| Compound | Space group | System | Method | Volume [Å³ per atom] |
|---|---|---|---|---|
| RuNi3Al4 | P4/mmm | - | TM | 12 |
| LiF2H | R-3m | +1.5% biaxial strain in the (11-20) plane | PET-OMAD-S (machine-learned potential) | 9 |